DFT results

Formula; Symmetry; Method; Result
La5IrSe4; I4/mmm, No. 139; r2SCAN+rVV10; cell volume per atom 27.9 Å³/atom
defect chalcopyrite HgGa2Se4; -; r²SCAN; formation energy from the elements -0.61 eV/atom